Simulation summary

At the MACE-MPA-0 (machine-learned potential) level, TaWN2 (Pmm2) (-1.5% biaxial strain in the (001) plane) shows an elastic strain energy of 10.63 meV/atom and a mean in-plane stress (negative in compression) of -11.22 GPa.
According to PBE+D3(BJ), hafnium trisulfide (P21/m, #11) (under uniaxial strain of -2% in the [001] direction) has an elastic strain energy of 1.534 meV/atom and a uniaxial tensile stress (negative in compression) of -1.181 GPa.
According to PET-OMat-S (machine-learned potential), Co6Pd intermetallic (P-3m1, #164) (+1.5% equibiaxial strain in (0001)) has an elastic strain energy of 5.808 meV/atom and a mean in-plane stress (negative in compression) of 5.184 GPa.
At the SevenNet-l3i5 (machine-learned potential) level, kesterite copper nickel tin sulfide (-1.5% equibiaxial strain in (001)) shows an elastic strain energy of 1.406 meV/atom and a mean in-plane stress (negative in compression) of -0.780 GPa.
According to DFT (LDA), SnSi2Ge3 (I-4m2, #119) (+1.5% (001) biaxial strain, out-of-plane dimension fixed) has an elastic strain energy of 5.287 meV/atom and a mean in-plane stress (negative in compression) of 2.402 GPa.
At the CHGNet 0.3.0 (machine-learned potential) level, an atomically thin sheet of tungsten niobium telluride WNbTe4 (biaxial strain ε∥ = -1%) shows an elastic strain energy of 0.806 meV/atom and an avg. in-plane σ2D (tension > 0) of -0.331 N/m.
According to WC, La2CrO6 (I-42m) (-1.5% biaxial strain in the (001) plane) has an elastic strain energy of 2.695 meV/atom and a mean in-plane stress (negative in compression) of -1.850 GPa.
According to PET-OMAD-S (machine-learned potential), GeSi2N4 (Pm, #6) (+2.4% (100) biaxial strain, out-of-plane dimension fixed) has an elastic strain energy of 19.70 meV/atom and a mean in-plane stress (negative in compression) of 11.31 GPa.
According to DFT-PBE, Sc2GaN3 (P-3m1) (-2.25% biaxial strain in the (0001) plane) has an elastic strain energy of 17.71 meV/atom and a mean in-plane stress (negative in compression) of -11.71 GPa.
According to PET-OMat-S (machine-learned potential), RuNi2AgAl4 intermetallic (R-3m, #166) (+2.4% equibiaxial strain in (0001)) has an elastic strain energy of 13.47 meV/atom and a mean in-plane stress (negative in compression) of 6.478 GPa.
According to MACE-MPA-0+D3(BJ) (machine-learned potential), Mo2Se3Te (P3m1, #156) (-1.5% equibiaxial strain in (0001)) has an elastic strain energy of 4.964 meV/atom and a mean in-plane stress (negative in compression) of -2.574 GPa.
At the PBEsol+D3 level, MgZnSe2 (P3m1) (+0.75% uniaxial strain along [0001]) shows an elastic strain energy of 0.329 meV/atom and a uniaxial tensile stress (negative in compression) of 0.563 GPa.
According to DFT-PBE, chalcopyrite copper gallium telluride (+0.8% equibiaxial strain in (001)) has an elastic strain energy of 0.783 meV/atom and a mean in-plane stress (negative in compression) of 0.536 GPa.
According to MACE-MPA-0 (machine-learned potential), InGaN2 (P3m1) (+3% biaxial strain in the (0001) plane) has an elastic strain energy of 17.58 meV/atom and a mean in-plane stress (negative in compression) of 6.523 GPa.
At the DFT-PBEsol level, the scandium aluminum nitride ScAlN2 (C2/m, #12) (+3% equibiaxial strain in (001)) shows an elastic strain energy of 23.50 meV/atom and a mean in-plane stress (negative in compression) of 12.13 GPa.
According to DFT-PBEsol, the zirconium titanium oxide ZrTi3O8 (P-4m2, #115) (under uniaxial strain of +1.5% in the [110] direction) has an elastic strain energy of 1.215 meV/atom and a uniaxial tensile stress (negative in compression) of 2.261 GPa.